First-principles data

Within PBEsol ΔSCF on r2SCAN+rVV10 geometries, a surface Hf atom (bonded to 6 O and H; 1.7 Å below the adsorbate-free surface's top heavy atom; one of 2 alike) beside intact adsorbed SiH2(NMe2)2 on (-111)-oriented monoclinic HfO2 after surface hydroxylation (2.3 × 10¹⁴ terminal and 2.3 × 10¹⁴ bridging OH groups/cm²) (adsorption density 0.76 nm⁻²) (remark: its lab check passed, but had no case like this; its calibration, in a metal, may not carry over; a bond of the surface opens; less sure for a transition metal in a compound) is found to have a Hf 4f7/2 core-level binding energy (CLBE, from the surface's pre-adsorption vacuum level, aligned to one measured peak) of 20.95 eV.